Simulation summary

MgScPtAu (F-43m), (110) surface, 4.6 Å film | GGA-PBEsol (remark: doubtful) | density of states within about 0.2 eV of the Fermi level: 0.689 states/eV per atom
(11-20)-oriented Co1 Cu2 Ni1 surface (P-6m2, #187), 7.4 Å slab | HSE (remark: doubtful: the cells may be in different spin or electronic states, so their differences needn't come from the stated change) | density of states within about 0.2 eV of the Fermi level: 0.267 states/eV per atom | spin polarisation near the Fermi level: 5.37 % | largest spin moment on one atom: 2.189 μB
Ag1 Nb1 S4 Ta1 (P3m1, #156), isolated sheet, 2L | HSE03+SOC | density of states within about 0.2 eV of the Fermi level: 0.326 states/eV per atom
(10-10)-oriented Mo2 N3 Ta1 surface (P-31m, #162), 4.3 Å slab | HSEsol | density of states within about 0.2 eV of the Fermi level: 0.352 states/eV per atom